First-principles data

Q: What does HSE06 on r²SCAN geometries give for an O atom (bonded to 2 In, 1 Ga and 1 Zn; to 1 In, 1 Ga and 1 Zn without the defect; 2.85 Å from the defect) at interstitial H (charge -1; as H on metal; nearest metals Zn at 1.6 Å, Zn at 1.8 Å, Ga at 3.0 Å, Zn at 3.4 Å and Zn at 3.4 Å) in amorphous InGaZnO₄ cooled from the melt at 3 K/ps (remark: such values missed their lab check; a learned potential made the glass; usually not the lowest form at this charge; includes a lasting rearrangement of the glass)?
A: The nuclear quadrupole coupling constant C_Q of ¹⁷O is 2.50 MHz.